First-principles data

formula  symmetry  case  experiment  method  result
Ta4CN3  P-6m2, No. 187  -  -  DFT-r2SCAN  current spin polarisation (positive for majority spin) 0.00 %; minimum plasma frequency over all directions 2.84 eV; largest principal plasma frequency 4.35 eV; ρλ figure of merit 13.6 10⁻¹⁶ Ω m²; best-axis ρλ product 10.9 10⁻¹⁶ Ω m²; resistivity–mean free path product along the least favorable axis 26.8 10⁻¹⁶ Ω m²
Nb5S4 (niobium sulfide)  I4/m, No. 87  -  -  DFT-r2SCAN  bulk modulus 143 GPa
Lu2Zr4O11  Cm  -  -  G0W0 with spin-orbit coupling  theoretical electronic band gap 5.97 eV
MgS2O6Cl2  P-3, No. 147  -  -  DFT-HSE06  theoretical electronic band gap 6.39 eV
AgZn2AlTe4 (silver zinc aluminum telluride)  I-42m, No. 121  temperature: 900, bands: hse06, carriers: electrons, doping: 19  -  r²SCAN's bands fitted to HSE06's (with spin-orbit coupling)  HSE06+SOC band gap of the bands used 1.79 eV
Si(SeO3)2  P-3  -  -  DFT-r2SCAN  bulk modulus 26 GPa
Li10Au3Zn4GaAl2As10  C2  (101) surface  -  DFT-r2SCAN  VBM depth below vacuum 4.15 eV
HfGe4S6(11-20)  R3c, No. 161  -  -  r²SCAN+rVV10  surface formation energy 0.14 J/m²
Cu2MoO4 (copper molybdenum oxide)  C2/c, No. 15  -  -  DFT-r2SCAN  E_f -1.32 eV atom⁻¹
HfGeSe3  Pnma, No. 62  -  -  G0W0 from r²SCAN, with spin-orbit coupling where it matters, averaged at 300 K, over all directions  average electron effective mass (G0W0) 0.54 mₑ
NaInO2 (sodium indate)  R-3m, No. 166  -  -  r²SCAN+rVV10  net magnetization 0.00 μB/atom
AgIr3O8 (silver iridium oxide)  Immm, No. 71  (100) slab  -  DFT-r2SCAN  work function 6.41 eV
TlAuGeTe3  Cmcm, No. 63  -  -  DFT-r2SCAN  volume 28.4 Å3/atom
AuGe  Cmcm  -  -  DFT-r2SCAN  bulk modulus 81 GPa
RuPt2  P4/nmm  -  -  r²SCAN+rVV10  mean imaginary relative permittivity ε″ due to interband transitions in the 800–2500 nm range 98.4; average C_abs/V of a small sphere in water (λ = 700–1350 nm) 1.5 μm² per μm³; average C_abs/V of a small sphere in water (λ = 400–700 nm) 8.1 μm² per μm³
NaBiSe2 (sodium bismuth selenide)  P4_12_12, No. 92  -  -  r²SCAN+rVV10  volume 26.4 Å3/atom
Fe2Co  P-3m1  -  Fe2Co (phase not stated): saturation magnetisation 2.43 T (298 K, saturation induction, approximate composition)  DFT-r2SCAN  highest magnetic moment on any atom 3.02 Bohr magnetons; magnetization 2.48 T; abs(P(EF)) 2 %; energy of the lowest non-ferromagnetic order relative to the ferromagnetic state 157 meV per magnetic atom
CaGa2Ge2As2  R-3m  -  -  r²SCAN+rVV10  modulus of rigidity (G) 48 GPa; modulus of elasticity in tension 117 GPa
Hf3VB8 (hafnium vanadium boride)  P6/mmm, No. 191  (11-28) slab  -  DFT-r2SCAN  surface formation energy 2.90 J/m²
KHgAuSnTe4  C2  temperature: 300  -  Boltzmann equation in PET-MAD, on a structure that the potential relaxed and DFT didn't  coherence (tunnelling) conductivity normalised to total κL at 300 K (BTE, MLIP force constants) 18.25 %; relative weight of the four-phonon channel in the scattering of phonons that carry heat, from MLIP-based Boltzmann transport at 300 K 19.0 %; phonon mean free path at 50% cumulative lattice thermal conductivity at 300 K (BTE, machine-learning potential) 13.3 nm; κ_lat (a axis, 300 K, MLIP-BTE) 0.63 W m-1 K-1; lattice thermal conductivity along the b axis at 300 K from the Boltzmann transport equation with a machine-learning potential 0.28 W m-1 K-1; phonon thermal conductivity along the c axis at 300 K from the BTE with an ML potential 0.24 W m-1 K-1
GdCuO2  Pnma  -  -  DFT-r2SCAN  volume 14.4 Å3/atom
PtInTaO6 (platinum indium tantalum oxide)  P4_2nm, No. 102  -  -  DFT-r2SCAN  net magnetization 0.00 μB/atom
Ir4GaGe3 (iridium gallium germanide)  R3, No. 146  -  -  Meep, on r²SCAN+rVV10  image contrast of the mask's dense lines 96.6 %; two-pitch best-focus delta of the mask 5.2 nm
MgAu2O3 (magnesium gold oxide)  P6_322, No. 182  -  -  r²SCAN with the gap of HSE06, with independent particles  film k at 193 nm 1.84; Re(ñ) of the film at 193 nm 1.56